Simulation summary

Task: estimate the PBEsol result for Al diffusion along the (20-21)[1-210] symmetric tilt grain boundary in hcp Ru (remark: the same calculation in r2SCAN missed its lab check).
Answer: energy barrier for migration along [1-210] of the pair formed by Al on a Ru site and a Ru vacancy 1.25 eV and energy barrier for migration along [10-1-4] of the pair formed by Al on a Ru site and a Ru vacancy 2.81 eV